Compound & Space group & System & Method & Remark & Result \\
\hline
In2GeTe4 & C2/m & - & PBEsol & - & density of states within about 0.2 eV of the Fermi level 0.244 states/eV per atom \\
MgScZn2 & Fm-3m & - & r2SCAN & - & density of states within about 0.2 eV of the Fermi level 0.333 states/eV per atom; mean Fermi velocity 7.674 10⁵ m/s; Drude plasma energy (mean over directions) 5.679 eV; resistivity times mean free path, ρλ (mean over directions) 12.52 10⁻¹⁶ Ω m² \\
CoPdZn$_2$N & P4/mmm & - & HSE06 & - & density of states within about 0.2 eV of the Fermi level 0.218 states/eV per atom \\
CoNi3Pd2 & P3m1 & on the lattice of CoNi3Cu2 & TASK & - & density of states within about 0.2 eV of the Fermi level 1.018 states/eV per atom; spin polarisation near the Fermi level -70.38 %; largest spin moment on one atom 1.907 μB \\
Ag$_2$AsS$_3$ & Imm2 & -3% biaxial strain parallel to (100) & PBEsol & doubtful: the average over energy may be far from the value at the Fermi level itself, and can even change the other way & density of states within about 0.2 eV of the Fermi level 0.566 states/eV per atom \\
Si$_2$Ge$_3$C & Imm2 & at a pressure of 20 GPa & PBEsol & - & density of states within about 0.2 eV of the Fermi level 0.077 states/eV per atom \\
BaTi2Ir2 & I4/mmm & - & HSE12s & - & density of states within about 0.2 eV of the Fermi level 0.622 states/eV per atom \\
Pd$_2$Si$_3$ & P6$_3$/mmc & - & HSE06 & - & density of states within about 0.2 eV of the Fermi level 0.215 states/eV per atom \\